1. 4H-carborundum, interstitial O atom adjacent to an interstitial H atom, 4H polytype, charge 0, spin 1/2, about C1 symmetry, nucleus: C with 4 Si at 1.89 Å, 3.62 Å from the atom with the most spin: DD-PBE0 on HSE06 geometries (remark: this charge is never the stable one) carbon-13 contact hyperfine coupling 31.7 MHz, dipolar ¹³C hyperfine coupling constant T (A∥ = a_iso + 2T) 0.17 MHz, net spin within the atom's Voronoi cell 0.005 electrons